According to PBEsol, tetragonal Al<sub>2</sub>ZnSc<sub>3</sub> in No. 123 has a phonon-limited resistivity at 300 K of 23.0 μΩ cm. At the r2SCAN level, rhombohedral YLaGeSe in No. 160 (remark: doubtful) shows a phonon-limited resistivity at 300 K of 67.4 μΩ cm. At the r2SCAN level, rhombohedral Al<sub>2</sub>La<sub>2</sub>Se in No. 166 shows a phonon-limited resistivity at 300 K of 62.9 μΩ cm. According to PBEsol, orthorhombic Zr<sub>4</sub>CN<sub>3</sub> in No. 38 (cell parameters taken from Nb<sub>4</sub>CN<sub>3</sub>) has a phonon-limited resistivity at 300 K of 34.3 μΩ cm.